{"formula": "a free-standing (100) film of 6 cation layers cut from antipolar orthorhombic (Pbca) Hf0.5Zr0.5O2", "case": "indexed on a 10.0 × 5.2 × 5.1 Å cell, Hf and Zr in alternate planes, with 2 HCl taken up on each face per 27 Å² cell", "xc": "one-shot HSE06 on r2SCAN+rVV10 orbitals and geometries", "remark": "not checked against measurements", "specific surface energy (mean of both faces, relative to the crystal and free HCl at 0 K) [J m⁻²]": -0.14, "energy above the monoclinic bulk (space group P21/c), with HCl referenced to the free molecule at 0 K [meV per cation]": 16.6, "energy of the parent bulk crystal relative to the bulk monoclinic (P21/c) phase [meV per cation]": 54.8}
{"formula": "cobalt metal (Co)", "sg": "Fm-3m", "case": "(553) surface, stepped surface with (111) terraces, unreconstructed", "xc": "LDA on rescaled PBEsol geometries", "remark": "not checked against measurements", "specific surface energy [J m⁻²]": 2.98, "measured": "Co (Fm-3m): mean surface energy = 2.282 J/m² (high temperature, near melting point)"}